## HfTaGaC in P-3m1
DFT (PBEsol) results
lowest q = 0 optical phonon frequency ν_opt (minus sign if imaginary): 58.29 cm^-1

## C2Hf3S2Sc in P3m1
SevenNet-0 (machine-learned potential) results
isotropic shear modulus μ (Hill approximation): 81.46 GPa
E_VRH: 209.0 GPa
elastic tensor component C11: 253.3 GPa
elastic tensor component C12: 89.89 GPa
elastic tensor component C13: 116.0 GPa
elastic tensor component C33: 304.5 GPa

## AgAu2Sn2 in P-3m1
DFT (LDA) results
mean density of states in a window of roughly ±0.2 eV centred on EF: 0.341 states/eV per atom

## AuLa2 in P-3m1, lattice parameters set to La2Ir values
DFT (r2SCAN) results
remark: without LO-TO splitting
highest phonon wavenumber at q = 0 (without LO–TO splitting): 99 cm^-1

## AsB3N2 in I-4m2, under uniaxial strain of +0.75% in the [110] direction
hybrid DFT (HSE06) results
calculated band gap: 1.78 eV

## SSe2Zn3 in I-4m2
PBEsol on HSE06 bands + SOC results
μh in the basal plane at 300 K: 72.02 cm² V⁻¹ s⁻¹
out-of-plane (c-axis) hole mobility at 300 K: 52.94 cm² V⁻¹ s⁻¹
μh (strain-plane average, 300 K): 72.02 cm² V⁻¹ s⁻¹
μp normal to the strained plane at 300 K: 52.94 cm² V⁻¹ s⁻¹

## CdBi2SiN4 in I-42m, at 10 GPa
MS0 results
atomic volume: 15.0 Å^3/atom

## AgCuInZn in F-43m
PET-OMAD-S (machine-learned potential) results
formation enthalpy: 0.04 eV per atom

## As3O2S3 in I4/mmm
rVV10 results
lowest q = 0 optical phonon frequency ν_opt (minus sign if imaginary): -242.5 cm^-1

## BMgN2Na in I-4m2, under uniaxial strain of -2.25% in the [001] direction
DFT (r2SCAN) results
strain energy per atom: 1.800 meV per atom
longitudinal stress in uniaxial tension (+) or compression (−): -1.660 GPa

## Ca2NaOP in P4/mmm
DFT (LDA) results
elastic tensor component C33: 162.4 GPa
elastic tensor component C44: 44.08 GPa
Poisson's ratio (Voigt–Reuss–Hill average): 0.194
polycrystalline P-wave velocity: 7.241 km/s
aggregate shear-wave velocity VS: 4.464 km/s
θD^el: 561.0 K

## orthorhombic perovskite InO3Y, under biaxial strain of +1.6% in the (010) plane
DFT (r2SCAN) results
lowest q = 0 optical phonon frequency ν_opt (minus sign if imaginary): -55.69 cm^-1
average ε∞: 4.260
mean long-wavelength refractive index: 2.064

## Ge2Si4WZr2 in C222
BLYP results
remark: doubtful: it includes the strain energy of another functional's geometry
formation enthalpy: -0.07 eV per atom

## Hf4SnS6Se4 in P3m1
BEEF-vdW results
harmonic average of the effective mass of holes over crystal directions: 0.338 m0

## CdHg4S2Se3 in Imm2
mBEEF results
atomic volume: 28.2 Å^3/atom

## GeO4Zr in Cmmm, under biaxial strain of -0.8% in the (010) plane
hybrid DFT (HSE06) results
calculated lowest direct band-gap energy E_dir: 3.230 eV
strain energy per atom: 3.325 meV per atom
mean in-plane stress σ∥ (positive = tensile): -5.828 GPa

## Al2FeIr2PdTi2 in P-4m2
DFT (PBEsol) results
B0: 217 GPa

## α-Ti in P63/mmc, +1% biaxial strain in the (10-10) plane
PET-OMAD-S (machine-learned potential) results
strain energy per atom: 1.794 meV per atom
mean in-plane stress σ∥ (positive = tensile): 1.863 GPa

## Hf3ZrO8 in P-4m2
DFT (PBEsol) results
lattice parameter a: 3.571 Å
lattice parameter c: 10.34 Å
crystal density: 9.504 g/cm³
average nearest-neighbor distance ⟨dNN⟩: 2.064 Å
d_min(Hf–first shell): 2.063 Å
first-shell Hf bond distance (max.): 2.063 Å

## Ca2HgS4Zn in R3m
LAK results
remark: doubtful: it includes the strain energy of another functional's geometry
formation enthalpy: -1.31 eV per atom

## γ-InSe in R3m, -3% uniaxial strain along [1-100], other dimensions held
HSE06+D3 results
lowest q = 0 optical phonon frequency ν_opt (minus sign if imaginary): 40.26 cm^-1

## O8PbSiSn2 in C2/m
PET-MAD-S 1.6 (machine-learned potential) results
remark: without LO-TO splitting
highest phonon wavenumber at q = 0 (without LO–TO splitting): 784 cm^-1

## Cd2Mg2SSe3 in P3m1
WC results
atomic volume: 26.2 Å^3/atom

## CsRbLi2S2 in P4mm
OFR2 results
remark: doubtful
electron effective mass m*: 0.67 m0